{"formula": "PbGe3S4", "case": "two-dimensional crystal", "xc": "DFT (LDA)", "mean NN distance [angstrom]": 2.414, "thickness between the outermost atoms [angstrom]": 2.885, "unit cell dimension a [angstrom]": 5.471, "mean Pb–neighbor distance (5 nearest neighbors) [angstrom]": 2.772, "mean Ge–neighbor distance (5 nearest neighbors) [angstrom]": 2.654}
{"formula": "(010) SnCdAg2 surface", "sg": "P2_1/m", "case": "4.8 Å film", "xc": "DFT-PBE", "mean NN distance [angstrom]": 2.967, "slab thickness between the outermost nuclei [angstrom]": 2.730, "minimum nearest-neighbour distance [angstrom]": 2.964}
{"formula": "CsBrF", "sg": "I4/mmm", "case": "(110) surface, 6.1 Å film", "xc": "DFT-PBEsol", "mean NN distance [angstrom]": 2.569, "slab thickness between the outermost nuclei [angstrom]": 3.088, "minimum nearest-neighbour distance [angstrom]": 2.420}
{"formula": "sodium yttrium fluoride (NaYF4)", "sg": "R-3m", "case": "(11-20)-oriented surface, 5.7 Å film", "xc": "DFT (LDA)", "mean NN distance [angstrom]": 2.160, "minimum nearest-neighbour distance [angstrom]": 2.065}